Calculated properties

At the GGA-PBEsol level, Hf3NbC2N2 (P4mm) shows a B0 of 274 GPa. According to PET-OMAD-S (machine-learned potential), ordered GaP0.25As0.5Sb0.25 (I-4) has a B0 of 62 GPa. According to GGA-PBEsol, Mn2FeSn3 (Cmmm) has a B0 of 122 GPa. According to GGA-PBEsol, ordered Mo0.5W2.5Co (P-4m2) has a B0 of 296 GPa. According to PET-OMAD-S (machine-learned potential), Mo2Pd5Ir (Amm2) has a B0 of 244 GPa. According to PET-OMAD-S (machine-learned potential), HgZnSeS (Cc) has a B0 of 61 GPa. At the rVV10 level, ordered Hf0.5Ti0.5Se0.75S1.25 (P1) shows a B0 of 38 GPa. According to PET-OMat-S (machine-learned potential), Ti4Ru3Ag (Pmmm) has a B0 of 177 GPa. At the GGA-PBEsol level, Be2CdHgS4 (I-4) shows a B0 of 77 GPa. According to HSE03, Ca2NiAuIn4 (Amm2) has a B0 of 60 GPa. According to GGA-PBEsol, AgHg2AlSe3S (Cm) has a B0 of 56 GPa. According to GGA-PBEsol, NbTaCN (P31m) has a B0 of 290 GPa. At the SevenNet-0 (machine-learned potential) level, Sr2CuGe (R3m) shows a B0 of 14 GPa. At the GGA-PBEsol level, Cs2I2S5O (Cm) shows a B0 of 14 GPa. According to GGA-PBEsol, ZrTi2Ag (P4/mmm) has a B0 of 115 GPa. At the GGA-PBEsol level, ordered NaGa0.5Al0.5O2 (I-4) shows a B0 of 76 GPa. At the PET-OMat-S+D3(BJ) (machine-learned potential) level, SnPtS4 (P-3m1) shows a B0 of 45 GPa. According to EAM (force field), CoAg7 (Fmmm) has a B0 of 113 GPa. According to MACE-MPA-0 (machine-learned potential), CaPdZn6 (P4/mmm) has a B0 of 52 GPa. According to SevenNet-l3i5 (machine-learned potential), Cd3Zn2S4Te (Imm2) has a B0 of 53 GPa. At the SevenNet-0 (machine-learned potential) level, Ag2Pd2Ni (P2/m) shows a B0 of 128 GPa. At the GGA-PBEsol level, CaMg3Sc2Ag6 (I4mm) shows a B0 of 68 GPa. At the BEEF-vdW level, LiIrO2 (R-3m) shows a B0 of 117 GPa. At the PET-MAD-S 1.6 (machine-learned potential) level, Al6AsSb5 (Pmm2) shows a B0 of 53 GPa. At the AM05 level, ordered AlP0.25As0.75 (Pmm2) shows a B0 of 74 GPa. At the MACE-MPA-0+D3(BJ) (machine-learned potential) level, MgZn5Te2Se4 (Cm) shows a B0 of 54 GPa. At the PET-OMat-S (machine-learned potential) level, Sn2Si5C (Cmm2) shows a B0 of 81 GPa. At the GGA-PBEsol level, Ta5V (Cmmm) shows a B0 of 205 GPa. At the GGA-PBEsol level, ordered Hf0.25Zr0.75C (Pm-3m) shows a B0 of 241 GPa. According to MACE-MPA-0 (machine-learned potential), ZnCo3Ge2 (P6/mmm) has a B0 of 149 GPa. According to GGA-PBEsol, Ta2CO (P4/mmm) has a B0 of 303 GPa. At the GGA-PBEsol level, Ti2RhAl8 (P4/mmm) shows a B0 of 116 GPa.